Computed values

Compound, Space group, Method, Computed E_gap [eV], lab value
YUSe5, #105, r2SCAN meta-GGA, 0.0, -
Na3LaBr6, C2, HSE06 hybrid DFT, 5.5, -
AgGaGeTe4, #82, HSE06+D3, 1.0, -
TlPbLaSe6, I422, HSE06 hybrid DFT, 1.2, -
CuAuIBr, #67, HSE06 hybrid DFT, 1.9, -
Fr5Pb2F9, #139, r2SCAN meta-GGA, 3.4, -
YCuTeS, #14, r2SCAN+D4, 0.7, -
KY2FeO5, #71, r2SCAN+U, 2.5, -
Ta2H, P-3m1, r2SCAN meta-GGA, 0.0, -
CsTeO3, R3m, r2SCAN+rVV10, 0.3, -
BaAg2SnS4, #23, HSE06 hybrid DFT, 1.3, "band gap 1.88 eV (orthorhombic, single crystal)"
Rb2CO2(C2O4), P2/m, r2SCAN meta-GGA, 3.5, -
RbFeO(SO4), #29, r2SCAN meta-GGA, 2.3, -
SCl2, #4, HSE06 hybrid DFT, 2.9, -
beta-Li3AsO4, -, HSE06 hybrid DFT, 6.5, -
Mg4ZnSe5, #82, r2SCANh, 3.6, -